First-principles data

crystal & space group & theory & ΔH$_{f}$ [eV atom⁻¹] \\
\hline
zirconium osmium silicide ZrOsSi & #62 & r2SCAN & -0.9 \\
IrB3 & P63/mmc & r2SCAN & 0.0 \\
La$_{2}$Mg$_{7}$ intermetallic & #164 & r2SCAN+rVV10 & -0.1 \\
niobium cobalt carbide Nb$_{3}$Co$_{3}$C & #227 & r2SCAN & -0.3 \\
TbHfON & #160 & r2SCAN & -2.4 \\
Sc3Hf2Sb3 & Cmcm & r2SCAN & -0.9 \\
zirconium nitride Zr$_{8}$N$_{7}$ & #12 & PBEsol & -1.8 \\
HoBr$_{2}$F & #194 & HSE06+D3 & -2.9 \\
CrGeTe$_{3}$ (chromium germanium tritelluride) & #148 & rev-vdW-DF2 & -0.1 \\
LaGeSb & #63 & r2SCAN & -0.9 \\
cobalt aluminum tin oxide CoAl$_{15}$Sn$_{8}$O$_{32}$ & #1 & r2SCAN & -2.6 \\
Sc2Cd3Si & Pmc21 & r2SCAN & -0.3 \\